Computed values

We ran rev-vdW-DF2//r2SCAN+rVV10 on AlMe2Cl adsorbed on bare bixbyite In2O3(111) (0.56 intact molecules per nm²) (remark: not checked against measurements; counts from the monomer, though the vapour can be largely dimers) and found that its adsorption energy (negative if bound) is -2.68 eV.

We ran PBE0-D3(BJ)//ωB97X-D3(BJ) on cleavage of the NbF5–CO bond in gas-phase NbF5(CO) (remark: not checked against measurements) and found that its bond strength (BDE, 0 K) is 0.32 eV.

When a Si_{Ga} center in α-Ga2O3 (+1 charge state, 1 × 10²⁰ defects per cm³, excluding scattering by free carriers, isotropic average) is calculated with PBEsol (partly with r2SCAN force constants) + T-matrix and Boltzmann transport (remark: the same calculation in r2SCAN missed its lab check on dopants that give free carriers; the defect's scattering is probably a little low), the reduction in lattice thermal conductivity at 300 K is 5.2 % and the 300 K thermal resistivity rise due to defects is 3.6 m K/kW.

We ran r2SCAN-D4//ωB97X-D3(BJ) on the gas-phase dissociation SiMe3Et → SiMe3 + C2H5 (remark: not checked against measurements) and found that its bond strength (BDE, 0 K) is 3.40 eV.

When a C atom (bonded to 1 H at 1.11 Å and 3 Si at 1.90 to 1.97 Å; bonded to the added H; 3.8 Å into the 4H-SiC from the interface at the Si face (0001) of 4H-SiC) at interstitial H (charge +1; 4.5 Å into the 4H-SiC from the interface at the Si face (0001) of 4H-SiC) in a stack of nitrogen-containing SiO2 on the ±(0001) surfaces of 4H-SiC is calculated with HSE06 ΔSCF (remark: atoms' shifts narrowly missed their lab check; one small model of the interface), the change in the same atom's C 1s binding energy on introducing the defect is 1.59 eV.

We ran optB88-vdW//rev-vdW-DF2 on the reaction CH2NH* → CHNH* + H* on N-terminated ε-TaN(10-11) (remark: not checked against measurements) and found that its reaction energy at infinite separation of the adsorbed species is -0.63 eV.

When a Cl atom (bonded to Nb, and to 2 Rh of the surface; one of 2 alike) of intact adsorbed NbCl5 on clean Rh(111) surface (adsorbed at an areal density of 1.01/nm²) is calculated with PBEsol ΔSCF on r2SCAN+rVV10 geometries (remark: not checked against measurements; at best metastable, as a reacted form is lower), the Cl 2p3/2 binding energy shift relative to Cl bonded to Nb in gas-phase NbCl5 (2.32 Å from its heavy neighbor), with the adsorbate-free surface's work function added is -1.46 eV.

When (cyclopentadienyl)tris(dimethylamido)hafnium adsorbed on a full inhibitor layer of hexafluoroacetylacetone (enol) (bound by Hhfac → C5HO2F6* + ½ H2; 2.7 per nm²) on clean Cu(111) surface (surface cell area 1.48 nm², p = 10 Pa) is calculated with transition-state theory on rev-vdW-DF2//r2SCAN+rVV10 (remark: not checked against measurements; with estimated vibrations), the log₁₀ of the equilibrium fractional surface coverage of the undissociated molecule at 250 °C, reactions excluded is -11.0.

When the reaction B-O + NH3 → B-NH2 + H-O of one molecule with one B-O bond in borosilicate glass with four B to 15 Si (modelled as Si30B8O72) (at one 1.37 Å bond picked for a low product, with the attacked B bonded to 3 O, and the leaving O to 2 B at an angle of 130° to the bond) is calculated with r2SCAN on r2SCAN+rVV10 geometries (remark: not checked against measurements; the glass is a bond-switching model), the encounter complex energy relative to the infinitely separated molecule and glass is -0.83 eV.

When the reaction O-[C6H11]* + MoCl5 → O-MoCl4* + [C6H11]Cl at a full inhibitor layer of 3-hexyne (bound by hexyne + H* → C6H11*; 2.7 per nm²), less one molecule per cell, on amorphous TiO2 with 4.1×10¹⁴ OH/cm² (in-plane cell area 1.46 nm²) is calculated with r2SCAN+rVV10 (remark: not checked against measurements; one patch of a glass that a learned potential made), the energy of the adsorbed products relative to the separated reactants is -1.56 eV.

We ran rev-vdW-DF2 on the band of the O-H stretch of hydrogen-bonded OH bonded to Mo and Si (one mode per cell) at the reacting site before the step O-H* + O-MoCl4* → (O)2MoCl3* + HCl (earlier: MoCl5 binds at O-H and loses Cl as HCl) on a-SiO2 surface at a coverage of 4.1 OH/nm² (1.5 nm² per periodic cell) (remark: not checked against measurements; one small patch, and a learned potential made the glass) and found that its infrared intensity per cell for polarization perpendicular to the surface is 2.5 km/mol.

When the reaction Cl(g) → Cl(surface) on initially clean Ge(100)-p(2×2) with buckled dimers after adsorption of 6.3 Cl atoms per nm² (1.28 nm² slab cell) is calculated with r2SCAN+rVV10 (remark: this method missed its lab check on metals), the cumulative average reaction energy up to this coverage, starting from zero is -3.55 eV.